- Ru₆PtNi₂ (P3̄m1), under 1.5 GPa pressure: HISS calculated energy gap 0.00 eV